Simulation summary

According to GGA-PBEsol, ZnFe$_{6}$Ge (P4/mmm, no. 123) (biaxially strained by -0.8% in the (001) plane) has a min. optical phonon freq. at Γ (imag. as negative) of 154.2 cm⁻¹.